Ag2 Ba1 Te4 Zr1 in Cmm2, +3% uniaxial strain parallel to [100]; r2SCAN meta-GGA; lowest zone-center optical phonon frequency (negative if imaginary): 30.81 1/cm
Mo1 Si6 W2 in C2/m; MACE-MPA-0 (machine-learned potential); lowest zone-center optical phonon frequency (negative if imaginary): 118.0 1/cm